Computed values

r2SCAN predicts that B for Si in the film (site 2, with 3 Ti and 2 Si as neighbours) at a contact of amorphous Ti0.33Si0.67 on Si, sample 3 has a volume added by the dopant of 0.237 Å³, an energy left once the dopant is taken out of 0.0036 eV and a volume change left once the dopant is taken out, in size of 0.40 Å³.
r2SCAN predicts that the As dopant occupying the Ge position at site 1, next to 1 Ti and 4 Ge, within amorphous Ti₀.₃₃(Si,Ge)0.67 in contact with Si₀.₅Ge₀.₅ (sample 2) has a volume added by the dopant of 0.0308 Å³, an energy left once the dopant is taken out of -0.00070 eV and a volume change left once the dopant is taken out, in size of 0.034 Å³.
r2SCAN gives the amorphous Ti₀.₅₀(Si,Ge)0.50 contact to Si₀.₅Ge₀.₅ with Ge replaced by Ga at film site 3 (neighbouring atoms 5 Ti, 1 Ge and 1 Si, sample 13) a volume added by the dopant of 0.688 Å³, an energy left once the dopant is taken out of -0.00012 eV and a volume change left once the dopant is taken out, in size of 0.019 Å³.
r2SCAN predicts that Sb replacing Si at site 1, coordinated by 4 Ti and 3 Ge, in the amorphous layer of an a-Ti₀.₆₂(Si,Ge)0.38/Si₀.₅Ge₀.₅ contact (sample 3) has a volume added by the dopant of 6.31 Å³, an energy left once the dopant is taken out of 0.00025 eV and a volume change left once the dopant is taken out, in size of 0.0073 Å³.
r2SCAN predicts that the P_Si point defect in layer 1 of Si₀.₅Ge₀.₅/a-Ti₀.₅₀(Si,Ge)0.50 interface sample 3 (site 1, coordination environment: 1 Ti, 1 Ge, 2 Si) has a volume added by the dopant of 7.18 Å³, an energy left once the dopant is taken out of -0.0010 eV and a volume change left once the dopant is taken out, in size of 1.0 Å³.
r2SCAN predicts that As_Si in the film at the a-Ti₀.₅₀Si₀.₅₀/Si interface (wide sample 5, site 11, coordination: 4 Ti, 3 Si) has a volume added by the dopant of 3.76 Å³, an energy left once the dopant is taken out of 0.00017 eV and a volume change left once the dopant is taken out, in size of 0.35 Å³.